Calculated properties

Nb-substituted perovskite KTaO₃ (2 Nb on Ta sites per 8 formula units) (single SQS cell, stress σ = 0, SG P4mm, pseudocubic setting with a ≤ b ≤ c) was studied in DFT-LDA (remark: the same calculation in PBEsol on the r2SCAN+rVV10 structure missed its lab check), where its optical permittivity along a equals 5.67, its optical permittivity along b equals 5.67 and its optical permittivity along c equals 5.58.
Within HSE06 on r2SCAN geometries, 4H-SiC (space group P6₃mc) in which Mg replaces 2.78% of the C atoms (1.3×10²¹ cm⁻³) (periodic array of neutral dopants, site beside 4 Si (quasi-cubic), at the undoped r2SCAN lattice, site symmetry 1, no spin-orbit coupling) (remark: not checked against measurements; another form is close in energy, and other methods may prefer it) is found to have a shift on doping of the fourth-lowest level into which the conduction band edge splits of 0.430 eV and a spectral weight of the fourth-lowest level into which the conduction band edge splits of 23 %.